DFT results

crystal; space group; case; method; remark; energy per atom referenced to the R3m structure [meV atom⁻¹]
6H-silicon carbide; P6₃mc, no. 186; initial space group P63mc; r2SCAN meta-GGA; doubtful: it includes the strain energy of another functional's geometry; -0.37